Computed values

With HSE12, we obtain for In<sub>2</sub>AlP<sub>3</sub> (indium aluminum phosphide) (space group #8) a calculated min. direct gap of 2.436 eV.
With hybrid DFT (HSE06), we obtain for the (010) surface of Zr5CN4 (space group Immm) (4.6 Å film) a vacuum work function of 2.2 eV.
Calculations on the (100) surface of KTlS (space group P21/m) (5.6 Å film) with DFT-LDA yield an E<sub>vac</sub> − E<sub>VBM</sub> of 3.7 eV.
With SevenNet-l3i5 (machine-learned potential), we obtain for Ni<sub>2</sub>AlSi<sub>3</sub> (nickel aluminum silicide) (space group #20) a bulk modulus of 143 GPa.
Calculations on Ba<sub>2</sub>Ge<sub>2</sub>AsP<sub>3</sub> (space group #5) with MACE-MPA-0 (machine-learned potential) yield a formation energy per atom of -0.6 eV/atom.
Calculations on Cu substituting for V in Sr3V2O8 (space group R-3m) (1 in 4) with DFT (r2SCAN) (remark: doubtful: the cell's symmetry or starting geometry may have kept it from a lower structure) yield an average distance from the impurity site to the 4 nearest atoms of 1.767 Å and a change in cell volume per atom of -0.674 %.
With DFT (PBEsol), we obtain for intermetallic Ti<sub>5</sub>TaRu<sub>6</sub> (space group #71) a formation energy per atom of -0.7 eV/atom.
Calculations on K substituting for Ba (site 1 of 2) in Ba3Fe2ZnO9 (space group P-3m1) (1 in 6) with DFT (PBEsol) yield a N(E) within ~0.4 eV of E<sub>F</sub> of 0.370 states/eV per atom, an electron spin polarization in an energy window around E<sub>F</sub> of -26.53 %, a net spin magnetization integrated over the cell of 13.22 μB and a maximum local spin moment of 2.274 μB.
With DFT (r2SCAN), we obtain for the Ti<sub>Mo</sub> defect in Chevrel-phase BiMo<sub>6</sub>Se<sub>8</sub> (substitution level 1/12) (remark: doubtful: the cells may differ in a second way, such as a distortion that only some of them made, so their differences needn't come from the stated change) a cell parameter a of 9.770 Å, a c-axis lattice parameter of 11.73 Å and a change in cell volume per atom of 2.793 %.
With r²SCAN+rVV10, we obtain for CsCrSe<sub>2</sub> (cesium chromium selenide) (space group #160) a maximum local spin moment of 3.133 μB.
With r²SCAN+rVV10, we obtain for a sheet of PbGe<sub>2</sub>Br<sub>6</sub> (space group #12) (1-layer) a formation energy per atom of -0.8 eV/atom.
Calculations on the neutral Vac<sub>Al</sub> defect in VCr<sub>2</sub>AlB<sub>4</sub> (vanadium chromium aluminum boride) (space group #47) (32-atom cell, chemical potentials of the pure elements) with hybrid DFT (HSE06) (remark: doubtful: it includes the strain energy of another functional's geometry) yield a ΔE<sub>f</sub> of 3.8 eV.
With PET-OMAD-S (machine-learned potential), we obtain for intermetallic ZrRhAu (space group #107) an elastic stiffness coefficient c<sub>44</sub> of 61.68 GPa and an isotropic Poisson ratio (VRH) of 0.399.
With HISS, we obtain for the (11-20) surface of RuNi (space group P3m1) (5.3 Å film) (remark: doubtful: it includes the strain energy of another functional's geometry) a γ<sub>surf</sub> of 1.1 J m-2.
Calculations on Zn substituting for Ag in Zr6AuAg (space group Pm-3) (1 in 4) with DFT (r2SCAN) yield a N(E) within ~0.4 eV of E<sub>F</sub> of 1.002 states/eV per atom.
Calculations on BaPdO<sub>3</sub> (barium palladium oxide) (space group #186) with DFT (r2SCAN) (remark: doubtful) yield a hole eff. mass (directional harmonic avg.) of 3.204 m₀.
Calculations on intermetallic Mg<sub>2</sub>Y<sub>3</sub>Sc (space group #123) with MACE-MPA-0 (machine-learned potential) yield a bulk modulus of 42 GPa.
With DFT-LDA, we obtain for a neutral Ti vacancy (13-fold site) in Ti6FeIn2 (space group P-62m) (27-atom cell, from the pure elements) (remark: doubtful: it includes the strain energy of another functional's geometry) a ΔE<sub>f</sub> of 2.1 eV.
With sX-LDA, we obtain for the (110) face of Sn<sub>2</sub>Pb<sub>2</sub>SSe<sub>3</sub> (space group #99) (slab thickness = 14.9 Å) a calculated energy gap of 0.4 eV.
With DFT-LDA, we obtain for Ba<sub>2</sub>Sr<sub>2</sub>Ir<sub>2</sub>O<sub>9</sub> (barium strontium iridium oxide) (space group #164) a net magnetic moment μ of 0.2 μB/atom.
Calculations on the (100) face of SrCu<sub>2</sub>Si<sub>2</sub> (strontium copper silicide) (space group #139) (slab thickness = 6.2 Å) with DFT (r2SCAN) yield a vacuum work function of 3.9 eV.
Calculations on Nb7S12 (space group C2/m) with r²SCAN+D3(BJ) yield a formation energy per atom of -1.4 eV/atom.
With DFT (PBEsol), we obtain for the (010) face of Cs<sub>2</sub>AuCuSe<sub>2</sub> (cesium gold copper selenide) (space group #12) (slab thickness = 5.4 Å) a conduction band minimum below the vacuum level of 0.9 eV.
With AM05, we obtain for Ta substituting for Y (next to 3 N) in Y8CN3 (space group R-3m) (1 in 32) a N(E) within ~0.4 eV of E<sub>F</sub> of 0.792 states/eV per atom.
Calculations on the (10-10) face of intermetallic LaPtPdIn (space group #186) (slab thickness = 4.0 Å) with DFT (PBEsol) yield a N(E) within ~0.2 eV of E<sub>F</sub> of 0.694 states/eV per atom.
Calculations on the (010) face of SnHfSe<sub>2</sub>Te<sub>2</sub> (space group #12) (slab thickness = 7.7 Å) with DFT (PBEsol) yield a γ<sub>surf</sub> of 0.5 J m-2.
With hybrid DFT (HSE06), we obtain for yttrium tetraboride (space group #127) a N(E) within ~0.4 eV of E<sub>F</sub> of 0.085 states/eV per atom.
With hybrid DFT (HSE06), we obtain for a neutral H interstitial in Mg6Y2Zr (space group P6/mmm) (27-atom cell, from the pure elements) (remark: doubtful: it includes the strain energy of another functional's geometry) a ΔE<sub>f</sub> of -0.7 eV.
Calculations on CrNiP (chromium nickel phosphide) (space group #62) with DFT (PBEsol) (remark: not the ground state) yield a formation energy per atom of -0.6 eV/atom.
With hybrid DFT (HSE06), we obtain for the (001) face of Sc<sub>2</sub>Ge (scandium germanide) (space group #129) (slab thickness = 7.4 Å) a calculated energy gap of 0.0 eV.
Calculations on the (100) surface of AuAsTe (space group C2/m) (5.9 Å film) with MACE-MPA-0 (machine-learned potential) yield a γ<sub>surf</sub> of 0.1 J m-2.
With HSE06+D3(BJ), we obtain for the As<sub>Se</sub> defect (site 8 of 9) in Pt<sub>4</sub>VSSe<sub>9</sub> (space group #156) (substitution level 1/27) (remark: doubtful: the cells may differ in a second way, such as a distortion that only some of them made, so their differences needn't come from the stated change) a net spin magnetization integrated over the cell of 3.89 μB and a maximum local spin moment of 1.761 μB.